Calculated properties

Compound; Space group; Case; Method; Result
Sr3GeO5; Pa-3; -; r2SCAN+rVV10; bulk modulus B_0 95 GPa
CuAl3O6; R3; -; r2SCAN+U; "elastic shear modulus 147 GPa; elastic modulus (E) 366 GPa"
BiNiO(AsO4); P-1; (100) face; r2SCAN; E_vac − E_VBM 5.4 eV
LiAgIn2S4; I-42m; -; r2SCAN+rVV10; atomic volume 23 Å³/atom
CoAl3(20-21) surface; P63/mmc; spin-unpolarized; r2SCAN; work function Φ 4.1 eV
Ti6VMnC8; P2/m; -; r2SCAN; "highest magnetic moment on any atom 2.43 μ_B; saturation magnetic polarisation J_s 0.00 T; spin polarization ratio at the Fermi energy (absolute value) 0.00 %; magnetic energy difference ΔE = E_other − E_FM (lowest-energy other order) -16.5 meV per magnetic atom"
Ca16Sn15WO48; R3; -; B3LYP; heat of formation -2.4 eV/atom
r-BS; R-3m; -; vdW-DF-cx; atomic volume 14 Å³/atom
Ba5Bi6TeCl30; C2; -; HSEsol; "theoretical minimum direct band gap 1.98 eV; theoretical electronic band gap E_g with SOC included 1.50 eV; density 3.83 g cm⁻³; energy relative to competing phases 90 meV/atom"
ZrNbNi6; Pmm2; -; RPA on RPBE's orbitals, for PBEsol's lowest face; RPA surface energy 2.44 J/m^2
AgPdTeO6; P-31c; -; r2SCAN; "density 6.60 g cm⁻³; energy relative to competing phases 4 meV/atom; cohesive energy per atom 3.56 eV/atom; DOS(E_F) 0.32 per eV per atom"
La2IrTa3O12; P-31m; -; r2SCANh; atomic volume 14 Å³/atom